DFT results

Compound & Symmetry & Case & Functional & Remark & Result \\
\hline
alpha-GeTe & R3m & W_Ge defect & DD-RSH-CAM & spin-orbit coupling matters here, and is left out; a less sure level; may be too deep; less sure for a partly filled d or f shell; this method missed its lab check & (1+/0) thermodynamic transition level above the valence band edge 0.53 eV; (1+/0) thermodynamic transition level below the conduction band edge 0.01 eV \\
zinc-blende SiC & - & Mg_Si defect, ground-state configuration in each charge state & hybrid DFT (HSE06) & not checked against measurements & (1-/2-) thermodynamic transition level above the valence band edge 1.27 eV; rate of change with pressure of ET − EV for the (-1/-2) level 2 meV/GPa; pressure coefficient of the depth of the (-1/-2) charge transition level below the conduction band edge -5 meV/GPa \\
monoclinic ZrO₂ & - & nearest-neighbor F_O–V_O pair, ground-state configuration in each charge state & DFT (r2SCAN) & one charge would lose its carrier to a band; not checked against measurements & (0/1-) thermodynamic transition level above the valence band edge 4.22 eV; rate of change with pressure of ET − EV for the (0/-1) level 12 meV/GPa; pressure coefficient of the depth of the (0/-1) charge transition level below the conduction band edge -11 meV/GPa \\
monoclinic HfO₂ & P2₁/c & Sc_Hf defect & hybrid DFT (HSE06) & less sure for a partly filled d or f shell; the host's gap may be too narrow; not checked against measurements & (1+/1-) thermodynamic transition level above the valence band edge 0.90 eV; (1+/1-) thermodynamic transition level below the conduction band edge 4.78 eV \\
InGaZnO₄ & P2/m & nearest-neighbor Li_Zn–V_In pair, cation-ordered structure, In site coordinated by 6 O, average distance 2.19 Å, total magnetic moment 2 μB for q = 0 and 1 μB for q = -1 & DFT (r2SCAN) & the same atoms are lower as another defect; this method missed its lab check & (0/1-) thermodynamic transition level above the valence band edge 0.25 eV; (0/1-) thermodynamic transition level below the conduction band edge 1.54 eV \\
diamond cubic Si & Fd-3m & interstitial C next to interstitial F, in its lowest form at each charge & DFT (r2SCAN) & - & (0/1-) thermodynamic transition level above the valence band edge 0.49 eV; rate of change with pressure of ET − EV for the (0/-1) level -12 meV/GPa; pressure coefficient of the depth of the (0/-1) charge transition level below the conduction band edge -6 meV/GPa \\
beta-Si₃N₄ & - & Re_Si defect & hybrid DFT (HSE06) & spin-orbit coupling matters here, and is left out; less sure for a partly filled d or f shell; the host's gap may be too narrow & (2+/1+) thermodynamic transition level above the valence band edge 0.78 eV; (2+/1+) thermodynamic transition level below the conduction band edge 4.99 eV; (1+/0) thermodynamic transition level above the valence band edge 2.16 eV; (1+/0) thermodynamic transition level below the conduction band edge 3.60 eV; (0/1-) thermodynamic transition level above the valence band edge 3.47 eV; (0/1-) thermodynamic transition level below the conduction band edge 2.30 eV \\
hexagonal BN & - & Hᵢ defect & G0W0 from r2SCAN + r2SCAN+rVV10 relaxation energies & the host's gap may be too narrow; not converged with the cell's size; not checked against measurements & (1+/1-) thermodynamic transition level above the valence band edge 3.38 eV \\